DFT results

In the lab, AgSbF6 (KSbF6 type, cubic, Ia-3) shows a density of 4.75 g/cm³ (pycnometry).
Q: What does r²SCAN+rVV10 give for AgSbF6 (space group R-3)?
A: The density is 4.80 g/cm³, the energy above competing phases is 13 meV/atom and the cohesive energy is 3.65 eV/atom.

Q: What does DFT (PBE) give for SrPt2Si (space group Cmcm)?
A: The net magnetic moment is 0.00 μB/atom.